{"compound": "K2NaMoF6", "space_group": "Fm-3m", "system": "(100) surface, ending in half a plane of K2F2 over NaMoF4", "method": "r2SCAN+U", "on-site magnetic moment μ of the outermost Mo atoms [μ_B]": 1.72}
{"compound": "La2NiIrO6", "space_group": "P21/c", "system": "(11-3) surface, ending in O over 3 O", "method": "r2SCAN", "on-site magnetic moment μ of the outermost Ni atoms [μ_B]": 1.49}
{"compound": "Pr2Co2I", "space_group": "No. 194", "system": "(10-10) facet, a half layer of Pr termination above Co2I", "method": "r2SCAN+rVV10", "remark": "4f moments left out", "on-site magnetic moment μ of the outermost Co atoms [μ_B]": 1.42}
{"compound": "RuIrO4", "space_group": "No. 109", "system": "(110) facet, 2 O termination above RuIr", "method": "r2SCAN", "on-site magnetic moment μ of the outermost Ru atoms [μ_B]": 1.02}